compound & space group & system & method & remark & result & experimental value \\
\hline
CdLaY & Cmcm & - & PBEsol & - & D(E) averaged from about 0.2 eV below to about 0.2 eV above E_F 0.926 states/eV per atom; Voigt–Reuss–Hill shear modulus 23.79 GPa; Young's modulus E in the Hill approximation 60.44 GPa; Poisson's ratio (Hill) 0.271; v_L (polycrystal) 3.388 km/s; aggregate shear-wave velocity V_S 1.900 km/s & - \\
orthorhombic Ba2SrNa & Pmmm & - & HSE06 & doubtful: it relaxed to a cell whose proportions differ from the given one's by over 8% & formation enthalpy 0.0 eV per atom & - \\
AlGa3N3As & Cm & - & PBEsol & - & formation enthalpy -0.4 eV per atom & - \\
tetragonal Sr2ScO3H & I4mm & - & r2SCAN & - & crystallographic density D_x 4.260 g/cc; avg. NN distance r_NN 2.195 Å; unit-cell edge length a 4.065 Å; length of lattice vector c 12.70 Å; average Sc-site bond length (5 nearest neighbors) 2.042 Å & - \\
orthorhombic AtBr3 & Cmc21 & - & PET-MAD-S 1.6+D3(BJ) (machine-learned potential) & doubtful: it relaxed to a cell whose proportions differ from the given one's by over 8% & atomic volume 36 Å^3/atom & - \\
AlB2-type vanadium diboride & - & - & r2SCAN & - & unit-cell edge length a 2.985 Å; length of lattice vector c 3.013 Å; crystallographic density D_x 5.181 g/cc; avg. NN distance r_NN 1.912 Å & a = 3, c = 3.1 Å (hexagonal), density 5.1 g/cm³ (AlB2 type, X-ray density) \\
orthorhombic NbRuPtPd & Pmmm & - & SCAN & - & D(E) averaged from about 0.2 eV below to about 0.2 eV above E_F 0.665 states/eV per atom; average v_F 3.576 10⁵ m/s & - \\
tetragonal Al2TeSe4 & I4/m & +2% (001) biaxial strain & DD-r2SCANH & - & computed bandgap 2.4 eV & - \\